DFT results

Formula & Space group & Case & Functional & Result \\
\hline
TiZr$_{2}$HfO$_{8}$ & Cm & +1.5% uniaxial strain along [100] & GGA-PBE & longest O–X distance (X = first-shell neighbor) 2.265 Å; average Poisson strain -0.546 % \\
GeSiN2O & Cc & +1.5% biaxial strain in the (001) plane & GGA-PBEsol & longest O–X distance (X = first-shell neighbor) 1.776 Å; (001) out-of-plane strain -0.365 % \\
MoW$_{2}$S$_{6}$O$_{3}$ & Cmmm & at 2 GPa & GGA-PBEsol & longest O–X distance (X = first-shell neighbor) 1.878 Å; ΔV/V$_{0}$ -1.987 % \\
alpha-FeSO$_{4}$ & - & -2.4% uniaxial strain along [100] & GGA-PBE & longest O–X distance (X = first-shell neighbor) 1.512 Å; average Poisson strain 1.027 % \\
PbCs$_{2}$O$_{3}$ & Cmc2$_{1}$ & - & GGA-PBE & longest O–X distance (X = first-shell neighbor) 2.226 Å \\
GeSiO$_{4}$ & Cmmm & +2% biaxial strain in the (001) plane & GGA-PBEsol & longest O–X distance (X = first-shell neighbor) 1.977 Å; (001) out-of-plane strain -1.064 % \\
NbTaTi$_{2}$O$_{8}$ & Pm & +1.6% biaxial strain in the (100) plane & GGA-PBEsol & longest O–X distance (X = first-shell neighbor) 2.112 Å; (100) out-of-plane strain -2.124 % \\
Ti$_{2}$ZrBa$_{3}$O$_{9}$ & Cmmm & -1.5% uniaxial strain along [100] & GGA-PBE & longest O–X distance (X = first-shell neighbor) 2.110 Å; average Poisson strain 0.361 % \\
double perovskite TiLa$_{2}$MgO$_{6}$ & - & at 9 GPa & GGA-PBE & longest O–X distance (X = first-shell neighbor) 2.041 Å; ΔV/V$_{0}$ -5.460 % \\
Ta$_{2}$SrBaO$_{6}$ & Amm2 & at 4 GPa & GGA-PBE & longest O–X distance (X = first-shell neighbor) 2.103 Å; ΔV/V$_{0}$ -2.620 % \\
AgH4GaO4 & P2/m & at 1 GPa & PBE+D3(BJ) & longest O–X distance (X = first-shell neighbor) 0.979 Å; ΔV/V$_{0}$ -2.626 % \\
WNbO4 & Cmmm & -1.5% uniaxial strain along [010] & GGA-PBEsol & longest O–X distance (X = first-shell neighbor) 2.065 Å; average Poisson strain 0.318 % \\
BaSrZn2O2S2 & Amm2 & -2.25% biaxial strain in the (001) plane & GGA-PBEsol & longest O–X distance (X = first-shell neighbor) 1.967 Å; (001) out-of-plane strain 1.980 % \\
TiO$_{2}$ & Pnma & - & GGA-PBEsol & longest O–X distance (X = first-shell neighbor) 1.976 Å \\
W$_{2}$AlLiO$_{8}$ & P2 & -0.75% biaxial strain in the (100) plane & GGA-PBE & longest O–X distance (X = first-shell neighbor) 2.085 Å; (100) out-of-plane strain 0.539 % \\
SnCdO$_{3}$ & C2/m & +1.6% biaxial strain in the (100) plane & GGA-PBEsol & longest O–X distance (X = first-shell neighbor) 2.272 Å; (100) out-of-plane strain -1.093 % \\